DFT results

Formula & Symmetry & Functional & Reflectance (450 nm) [%] & Reflectance (550 nm) [%] & Reflectance (633 nm) [%] & Reflectance (650 nm) [%] \\
\hline
La₂Pd₅ & #66 & DFT-r2SCAN & 48 & 43 & 44 & 44 \\